DFT results

## Ta2NbV3Mn6 (Cmmm), +2% biaxial strain in the (010) plane
PET-OMat-S (machine-learned potential) results
remark: without LO-TO splitting
highest Γ-point phonon frequency: 317 cm-1

## intermetallic RuRh₂Ag (P3m1)
r²SCAN results
density of electronic states g(E) within roughly 0.2 eV on either side of the Fermi level: 1.318 states/eV per atom
mean carrier speed at the Fermi energy: 3.062 10⁵ m/s